With SevenNet-0 (machine-learned potential), we obtain for ZrTi3N2 (Amm2) (remark: without LO-TO splitting) a highest-frequency Γ mode without LO–TO splitting of 532 cm^-1.
With LDA, we obtain for CaTaVO6 (Cm) (remark: doubtful: it includes the strain energy of another functional's geometry) an energy of mixing ΔE_mix (reference states: CaV2O6 and CaTa2O6, both in space group C2/m) of 7.721 meV atom⁻¹.